When the ligand transfer F* + Sn(acac)2 → acac* + SnF(acac), which hands acac to a top Al atom (originally bonded to 2 O and 2 F) on a-Al₂O₃ surface, F surface density 7.2 nm⁻² (1.11 nm² surface cell) is calculated with ωB97M-V//r2SCAN+rVV10 (remark: r2SCAN+rVV10 missed its lab check on barriers; a higher saddle may lie on the way; one patch of a glass that a learned potential made; the surface is metastable, as it has a lower form), the intrinsic activation energy (relative to the adsorbed reactant) is 0.72 eV, the transition-state energy vs. reactants at infinite separation is -1.46 eV, the activation energy of the reverse reaction, measured from the adsorbed products is 0.97 eV and the E_a,overall (largest rise from any state to a later one, incl. desorption) is 1.68 eV.
We ran rev-vdW-DF2//r2SCAN+rVV10 on the reaction Mo(CO)6 → Mo(CO)6* (between the inhibitors) at a full inhibitor layer of 2,2,6,6-tetramethyl-3,5-heptanedione (enol) (bound by Hthd → C11H19O2* + ½ H2; 1.3 per nm²) on bare W(110) (1.48 nm² cell) (remark: not checked against measurements; its electronic state is in doubt; the top may be a constrained point on the way into the layer) and found that its E_a from the adsorbed state is 1.36 eV.
We ran RPBE//r2SCAN+rVV10 on the etch step (*Ge)2(*GeCl)GeCl + HF(g) → (*Ge)2GeClF + *GeHCl (HF breaking the Ge-Ge dimer bond) on Ge(100)(2×1) with two Cl atoms per dimer (one on each Ge) (1.28 nm² surface cell) (remark: r2SCAN+rVV10 missed its lab check on barriers) and found that its energy barrier from the adsorbed reactants to the transition state is 1.57 eV, its relative TS energy (separated reactants = 0) is 1.78 eV, its energy barrier for the reverse reaction is 0.53 eV and its overall activation energy (maximum energy increase from any state to any subsequent state) is 1.78 eV.
We ran ωB97M-V//r2SCAN+rVV10 with a CCSD(T) cluster correction on the reaction N-H* + SiMe3(NMe2) → N-SiMe3* + HNMe2 (first ligand exchange) on 2×1-reconstructed Si(100) with NH₂ and H sharing each dimer and no alternation of the NH₂ side along the row (1.18 nm² surface cell) (remark: r2SCAN+rVV10 missed its lab check on barriers) and found that its activation barrier from the adsorbed state is 1.27 eV, its saddle-point energy relative to the separated reactants is 0.73 eV, its reverse reaction barrier relative to the adsorbed product state is 1.57 eV and its E_a,overall incl. desorption (largest energy increase from any state to a later one) is 1.27 eV.
We ran RPBE//r2SCAN+rVV10 on the etch step (*O)2SiF2 + CF2(g) → (*O)SiF2-CF2-*O (CF2 inserting into the Si-O back bond) on α-quartz SiO2(0001) with 9.7 geminal silanols per nm² (1.44 nm² cell) (remark: r2SCAN+rVV10 missed its lab check on barriers; a higher saddle may lie on the way) and found that its energy barrier from the adsorbed reactants to the transition state is 1.64 eV, its relative TS energy (separated reactants = 0) is 1.53 eV and its energy barrier for the reverse reaction is 1.01 eV.
We ran HSE06-D3(BJ)//r2SCAN+rVV10 on the reaction H* + H* → H2(g) (recombinative desorption) at two neighbouring rebonded atoms at a step's foot (Ge-H and Ge-H) on otherwise clean Si(001)-(2×1) with rebonded SB step edges (4.73 nm² surface cell) (remark: r2SCAN+rVV10 missed its lab check on barriers; a structure isn't fully relaxed; the steps were kept buckled, though a level form with spins is lower in some methods) and found that its forward activation energy is 1.60 eV and its reverse reaction barrier relative to the adsorbed product state is 0.27 eV.
When the etch step (*N)3Si(NH2) + HF(g) + H2O(g) → (*N)2SiF(NH2) + *NH + H2O(g) (HF breaking the Si-N back bond, with H2O as the proton's relay) on a-Si₃N₄ (NH₂ areal density = 4.3 nm⁻², NH areal density = 4.3 nm⁻²) (surface Si with pre-reaction bonds to N of 1.72, 1.75, 1.77 and 1.77 Å, of which the 1.77 Å one breaks, lateral cell area 1.16 nm²) is calculated with rev-vdW-DF2//r2SCAN+rVV10 (remark: r2SCAN+rVV10 missed its lab check on barriers; a lower path may exist; its edge-sharing tetrahedra may be unusually reactive; one patch of a glass that a learned potential made; one site of one small amorphous model; the surface is metastable, as it has a lower form), the energy barrier from the adsorbed reactants to the transition state is 1.64 eV, the relative TS energy (separated reactants = 0) is 0.33 eV and the activation energy of the reverse reaction starting from the adsorbed products is 1.78 eV.
When the etch step NF3(g) → F (on 1 Hf) + NF2 (on 1 Hf) (NF3 breaking its N-F bond) on bare monoclinic HfO2(-111) (1.31 nm² cell) is calculated with r2SCAN+rVV10 (remark: not checked against measurements), the intrinsic activation energy (relative to the adsorbed reactant) is 0.32 eV, the transition-state energy vs. reactants at infinite separation is -0.17 eV, the energy barrier for the back reaction is 0.91 eV and the overall energy barrier (largest energy rise from any state to any later state) is 0.32 eV.
We ran r2SCAN+rVV10 on the reaction H* + H* → H2(g) (recombinative desorption) at the two atoms of one dimer (Si-H and Si-H) on otherwise clean Si(001)-2×1, with one C atom in the nearest like top site that isn't bonded to the site (2.36 nm² cell) (remark: this method missed its lab check on barriers) and found that its forward activation energy is 2.47 eV and its reverse reaction barrier relative to the adsorbed product state is 0.39 eV.